## CdTe(100) (F-43m)/Li2AgSb(100) (F-43m), fit 3
r2SCAN+rVV10 with HSE06 band edges results
valence-band edge of the film above that of the substrate: -1.79 eV
conduction-band edge of the film above that of the substrate: -1.16 eV

## Ag2ZnSnS4(001) (I-42m)/AlP(100) (F-43m)
r2SCAN+rVV10 with HSE06 band edges results
valence-band edge of the film above that of the substrate: -0.833 eV
conduction-band edge of the film above that of the substrate: -1.77 eV

## P-3m1 CaMg2Sb2(0001) on Fm-3m BaO(100)
r2SCAN+rVV10 with HSE06 band edges results
valence-band edge of the film above that of the substrate: 2.75 eV
conduction-band edge of the film above that of the substrate: 0.701 eV

## HfS3(001) (P21/m)/Na4OI2(001) (I4/mmm)
r2SCAN+rVV10 with HSE06 band edges results
valence-band edge of the film above that of the substrate: -0.895 eV
conduction-band edge of the film above that of the substrate: -2.68 eV

## BiO2(11-1) (C2/c)/SnO2(110) (P42/mnm)
r2SCAN+rVV10 with HSE06 band edges results
valence-band edge of the film above that of the substrate: 0.424 eV
conduction-band edge of the film above that of the substrate: -0.120 eV

## F-43m BAs(110) on F-43m CdTe(110)
r2SCAN+rVV10 with HSE06 band edges results
valence-band edge of the film above that of the substrate: 1.01 eV
conduction-band edge of the film above that of the substrate: 1.47 eV

## SrZrO3(010) (Pnma)/ZnRh2O4(100) (Fd-3m)
r2SCAN+rVV10 with HSE06 band edges results
valence-band edge of the film above that of the substrate: -0.316 eV
conduction-band edge of the film above that of the substrate: 2.05 eV

## P-3m1 MgCl2(0001) on Pnnm RuAs2(001)
r2SCAN+rVV10 with HSE06 band edges results
valence-band edge of the film above that of the substrate: -4.43 eV
conduction-band edge of the film above that of the substrate: 1.57 eV